Crystal; Symmetry; Theory; Result
tetragonal CaPd₂Al₂; P4/nmm; r²SCAN; "states at the Fermi level per eV per atom of its element (Ca 3d) 0.40; states at the Fermi level per eV per atom of its element (Pd 4d) 0.23; states at the Fermi level per eV per atom of its element (Al 3p) 0.56"
hexagonal Zn₂Mn₃O₈; P6₃mc; r2SCAN+U; "mean Bader charge (Zn) 1.40 e; mean Bader charge (Mn) 2.00 e; mean Bader charge (O) -1.10 e"